First-principles data

Q: What does r2SCANh give for BaSrBi4O12 (C2/m) (remark: doubtful: it includes the strain energy of another functional's geometry)?
A: The energy relative to the composition-weighted average of SrBi2O6 and BaBi2O6 in their P-31m forms is 6.391 meV atom⁻¹.